First-principles data

cubic Y2O3 (space group Ia-3), H_{O} defect, sublattice concentration 1/24 by RS-DDH => calculated largest energy gap near the Fermi level 4.197 eV, calculated HOMO-LUMO energy gap ΔE_HL 2.201 eV, total spin moment per cell 1 Bohr magnetons, largest atomic spin magnetic moment 0.054 Bohr magnetons [experimental value: undoped Y2O3 (Ia-3): band gap = 5.6 eV (approximate value)]
BeCdSe2 (space group Pmc2_1), Br_{Se} defect (site 1 of 2), sublattice concentration 1/16 by PBEsol => unit cell dimension a 3.887 angstrom, b-axis lattice constant 7.020 angstrom, cell parameter along the c axis 6.527 angstrom, mean dopant-site bond length (CN = 2) 2.476 angstrom, per-atom volume change ΔV/V_0 1.863 %
MgCu2GeTe4 (space group I-42m) by PBEsol => elastic stiffness constant C13 42.81 GPa, elastic stiffness constant C33 66.07 GPa, elastic stiffness constant C44 25.96 GPa, Poisson's ratio (Voigt–Reuss–Hill average) 0.332
Na2Sc2Ti3SnO12 (space group R3) by PBEsol => average volume per atom 11.1 Å³ per atom
AgAl3As2Se2 (space group P-4m2) by PBEsol => Voigt–Reuss–Hill shear modulus 25.70 GPa, E_VRH 68.28 GPa, elastic stiffness constant C11 112.0 GPa, elastic stiffness constant C12 32.58 GPa
AuAlS2 (space group P2/c) by r²SCAN+D4 => calculated minimum direct band gap 1.664 eV
SrMgAl3 (space group I-4m2), Al_{i}^0 defect, supercell of 45 atoms by r²SCAN-L => density of states N(E) averaged over approximately E_F ± 0.4 eV 0.314 states/eV per atom
ScCu8Sn3 (space group P3m1), V_{Cu}^0 defect (site 3 of 4), 36-atom host supercell, chemical potentials taken from the elemental phases by HSE06 (remark: doubtful: it includes the strain energy of another functional's geometry) => formation enthalpy 0.68 eV
YCu4P2 (space group P4_2/mnm), (001)-oriented surface, d_slab = 7.5 Å by HISS (remark: doubtful: it includes the strain energy of another functional's geometry) => surface formation energy 1.25 J/m^2
V2AgO6 (space group P-1), (100)-oriented surface, d_slab = 10.4 Å by r2SCAN (remark: doubtful) => ionisation energy 6.91 eV
Ti12Mo2FeNi (space group Cmmm) by EAM (force field) => average volume per atom 16.6 Å³ per atom
CaPd2Sn (space group P6_3/mmc), (10-10)-oriented surface, d_slab = 3.9 Å by vdW-DF-C09 (remark: doubtful: it includes the strain energy of another functional's geometry) => surface formation energy 1.51 J/m^2
Zn7Al (space group I4/mmm) by r2SCAN => calculated band gap 0.00 eV
SrHOI (space group P6_3mc), (11-20)-oriented surface, d_slab = 4.2 Å by HSE06 => calculated minimum direct band gap 5.023 eV
PaCl4 (space group I41/amd), (001) surface, 7.5 Å film by PBEsol (remark: doubtful) => calculated band gap 0.00 eV
Pd5Au2Ag (space group Pbam) by LDA => density of states N(E) averaged over approximately E_F ± 0.4 eV 1.165 states/eV per atom